| Crystal | Case | Functional | Remark | Result |
|---|---|---|---|---|
| bare Cu(111) vs. a-SiO₂ (4.1 OH/nm²) | initial uptake of HfCl4 after the inhibitor pivalic acid (100 Pa; a layer with a one-molecule gap in each cell wherever it stays), 10 Pa precursor partial pressure | transition-state theory on optB88-vdW//r2SCAN+rVV10 (no better than guessing on published processes) | r2SCAN+rVV10 missed its lab check on sticking probabilities; first steps on ideal surfaces, not a film's selectivity; one patch of a glass that a learned potential made; the slab has a lower form; this approach missed its lab check on selectivity; uptake on Cu(111) is rough; uptake on SiO2 may be too low | decadic logarithm of the uptake rate ratio r(Cu(111))/r(SiO₂) at 150 °C 0.0; decadic logarithm of the uptake rate ratio r(Cu(111))/r(SiO₂) at 250 °C 0.0 |
| zinc blende Al0.75Sc0.25N with Si on 12.5% of the cation sites and compensating vacancies on 4.17% of the cation sites | stress-free, one quasi-random Al28Sc12Si6N48 cell | r2SCAN+rVV10 | - | effective coordination number of aluminum 3.9; average bond length of Al 1.898 angstrom; effective coordination number of scandium 3.9; average bond length of Sc 2.065 angstrom; effective coordination number of silicon 3.9; average bond length of Si 1.766 angstrom |
| Ru(0001)-p(2×2)-O (θ = 1/4, hcp sites) | N atom (in C6H18N3Sn; bonded to 2 C and Sn; N-C 1.45 Å, N-Sn 2.06 Å) of reacted Sn(NMe2)4 (split into C6H18N3Sn (on Ru) and C2H6N (on Ru)), adsorbed at a surface density of 0.99 × 10¹⁴ per cm² | r2SCAN ΔSCF on r2SCAN+rVV10 geometries | its lab check passed, but had no case like this; other products may be lower | Fermi-referenced N 1s XPS binding energy calibrated to a single measured peak 397.59 eV |
| gas-phase reaction [Ga(vinyl)Cl2]2 → 2 Ga(vinyl)Cl2 | - | a collision-limit estimate on r2SCAN-D4//PBE0-D3(BJ) | not checked against measurements | log₁₀ of the upper-bound high-pressure-limit rate coefficient in s⁻¹ at 200 °C 8.9; log₁₀ of the upper-bound high-pressure-limit rate coefficient in s⁻¹ at 300 °C 10.7; log₁₀ of the upper-bound high-pressure-limit rate coefficient in s⁻¹ at 400 °C 12.0 |
| gaseous NCl | name: nitrogen monochloride | ωB97X-D3(BJ) | - | Hirshfeld atomic charge of N -0.10 e; Hirshfeld atomic charge of Cl 0.10 e; spin population (Hirshfeld) of the nitrogen atom 1.56; spin population (Hirshfeld) of the chlorine atom 0.44 |
| amorphous SiO2 of low density | one NH3 molecule, at one cell's lowest site, centred 2.16 Å from the nearest atom of the undisturbed glass, closest contact N to Si 1.90 Å | PBE0-D3(BJ) on r2SCAN+rVV10 geometries | not checked against measurements; the glass is a bond-switching model | solution energy (relative to the free gas, negative if bound) -0.75 eV |
| SiH₃I bound to the Si-terminated (210) face of TiSi (unit cell with b < c < a) | - | detailed balance with unit sticking on optB88-vdW//rev-vdW-DF2 | the same calculation in rev-vdW-DF2 missed its lab check on binding energies | log10 k_des (s⁻¹) at 200 °C -0.6; log10 k_des (s⁻¹) at 300 °C 2.4; log10 k_des (s⁻¹) at 400 °C 4.5 |
| body-centered tetragonal indium metal | - | RPBE + Boltzmann transport | - | a-axis phonon-limited resistivity at 295 K 11.3 micro-ohm cm; ρph along the c axis at 295 K 11.4 micro-ohm cm; average electrical resistivity over crystal directions at 295 K, phonon scattering only 11.3 micro-ohm cm |
| am-InGaZnO₄ | O atom (bonded to 2 Ga and 1 Zn; 3.50 Å from the defect) at an O vacancy holding one H (charge +1; as H on metal; the missing O was bonded to 2 In, 1 Ga and 1 Zn; nearest metals Ga at 1.7 Å, In at 2.4 Å, Zn at 2.6 Å, In at 2.8 Å and Zn at 3.2 Å) | r²SCAN | not checked against measurements; a learned potential made the glass; without the cell's charged background, about 0.2 eV higher per unit of positive charge; with the core hole its sign may differ | initial-state O 1s core-level binding energy shift relative to the O average in the defect-free film 0.19 eV; initial-state chemical shift of the O 1s XPS binding energy from the same atom's defect-free value 0.12 eV |
| polar Pca2₁ phase of HfO₂ with 12.5 cat.% Sc and compensating vacancies on 3.12% of O sites | relaxed lattice parameters and positions (zero stress), one Hf₂₈Sc₄O₆₂ SQS, no configurational averaging | LDA | not checked against measurements | average high-frequency dielectric constant ε∞ 5.09 |
| fluorinated (-111)-oriented slab of monoclinic HfO₂ with 18.3 × 10¹⁴ fluorine atoms per cm² | reaction HfH2* + 2 F* → Hf vacancy + HfH2F2(g) at a top Hf atom (originally bonded to already come out onto the surface, 6.3 Å from its site, and has 6 F), rebuilt surface, 1.31 nm² simulation cell | rev-vdW-DF2//r2SCAN+rVV10 | not checked against measurements; the surface has many rebuilt forms, and lower ones may exist; the surface is metastable, as it has a lower form | desorption energy of the volatile etch product 2.33 eV |
| amorphous Al2O3 with 7.2 OH per nm² | reaction O-H* + SiH3Cl → O-SiH2Cl* + H2, 1.11 nm² cell | r2SCAN+rVV10 | one patch of a glass that a learned potential made; other bonds change too; the slab has a lower form | product-state length of the newly formed Si–O bond 1.74 angstrom |
| the reaction PH* → H* + P* on Ni-terminated δ-Ni2Si(100) (axes b < a < c) | - | harmonic transition-state theory on rev-vdW-DF2 | this method missed its lab check on barriers; the surface itself rearranges | log10 kb (s⁻¹ per site, unit coverages) at 300 °C 9.2 |
| gas-phase reaction Al(acac)Cl2 → Al(CH3)Cl2 + CH3C(O)CHCO | acac: acetylacetonate | ωB97M(2)//PBE0-D3(BJ) | not checked against measurements | ΔH_298K of reaction 356.0 kJ/mol |
| an isolated pair of neutral Cd and Cs atoms | lowest electronic state found, head-on collision, by centre-of-mass energy | scalar-relativistic ωB97M-V | not checked against measurements | closest-approach distance at 1 eV 2.827 angstrom; closest-approach distance at 3 eV 2.379 angstrom; closest-approach distance at 10 eV 1.940 angstrom; closest-approach distance at 30 eV 1.593 angstrom; closest-approach distance at 100 eV 1.261 angstrom; closest-approach distance at 300 eV 1.001 angstrom |
| gas-phase dissociative ionization e⁻ + SeCl(NEtMe) → SeCl + NEtMe⁺ (rearranged) + 2 e⁻ | - | B2GP-PLYP-D3(BJ)//ωB97X-D3(BJ) | not checked against measurements | 0 K thermochemical limit for the reaction 7.52 eV |